Calculated properties

When MgCa₂P₂O₈ (R3̄m, No. 166) is calculated with PBE (remark: doubtful: the cell and its end members may not have kept one structure), the excess enthalpy over a mechanical mixture of R3̄m Ca₃P₂O₈ and R3̄m Mg₃P₂O₈ is 26.03 meV per atom.